First-principles data

Formula	Space group	Functional	Result
rhombohedral yttrium iron boride (Y$_2$FeB)	No. 160	r²SCAN+rVV10	lightness (L*) 80; a* coordinate in CIELAB color space -3; colour coordinate b* 3; C* (CIELAB color) 5
rhombohedral niobium tungsten selenide (Nb$_4$WSe$_{10}$)	No. 160	r²SCAN+rVV10	elastic tensor component C$_{11}$ 158 GPa; elastic tensor component C$_{12}$ 52.4 GPa; elastic tensor component C$_{13}$ 10.9 GPa; elastic tensor component C$_{33}$ 45.6 GPa; elastic tensor component C$_{44}$ 12.2 GPa; elastic tensor component C$_{14}$ -3.1 GPa
Nd2Cu2Cd	P4/mbm	DFT (r2SCAN)	absorption cross section per particle volume (C$_{abs}$/V) for a small sphere immersed in water, 400 to 700 nm 22 μm²/μm³; absorption cross section per particle volume (C$_{abs}$/V) for a small sphere immersed in water, 700 to 1350 nm 5.7 μm²/μm³
Ti3VPt12	P4/mmm	r²SCAN + SOC	orbital moment μ$_L$ of V for spins parallel to the c axis 0.012 μ_B; μ$_{orb}$ of V (spins ∥ a) 0.011 μ_B
monoclinic lithium cerium scandium selenide (Li$_3$CeSc$_2$Se$_6$)	No. 12	hybrid DFT (HSE06)	calculated band gap 2.25 eV
Fe3B7O13Cl	R3c	r²SCAN+U	occupation n_3d per Fe atom 6.2; VBM-referenced center of mass of the occupied Fe 3d partial DOS -3.33 eV; occupation n_2p per B atom 1.1; VBM-referenced center of mass of the occupied B 2p partial DOS -6.99 eV; occupation n_2p per O atom 5.0; VBM-referenced center of mass of the occupied O 2p partial DOS -4.80 eV
tetragonal Nb-Pd-Pt compound Nb$_5$Pd$_4$Pt	No. 123	DFT (r2SCAN)	density of states at the Fermi level with spin-orbit coupling 0.72 per eV per atom
orthorhombic Pb$_2$Cs$_2$Br$_5$F	No. 38	r²SCAN+rVV10	calculated band gap 2.35 eV